First-principles data

Compound & Symmetry & System & Theory & Near-Fermi-level density of states (DOS, window half-width ≈ 0.4 eV) [states/eV per atom] \\
\hline
rhombohedral CoPdGe$_4$ & No. 166 & Ru substitutional on Co (RuCo), 1/4 substitution & r2SCAN & 0.344 \\